Calculated properties

Hg2Br3F (No. 12) was studied in r2SCAN+rVV10, where its Hg 5d electron count per atom (filled states) equals 9.9, its occupied Hg 5d band center relative to the valence band maximum equals -5.35 eV, its Br 4p electron count per atom (filled states) equals 5.5, its occupied Br 4p band center relative to the valence band maximum equals -1.51 eV, its F 2p electron count per atom (filled states) equals 5.7 and its occupied F 2p band center relative to the valence band maximum equals -2.75 eV.
Within r²SCAN, VCrIrSi (F-43m) is found to have a V 3d electron count per atom (filled states) of 3.8, a V 3d-band center vs. EF (occupied states) of -2.87 eV, a Cr 3d electron count per atom (filled states) of 5.5, a Cr 3d-band center vs. EF (occupied states) of -1.63 eV, an Ir 5d electron count per atom (filled states) of 8.0 and an Ir 5d-band center vs. EF (occupied states) of -4.51 eV.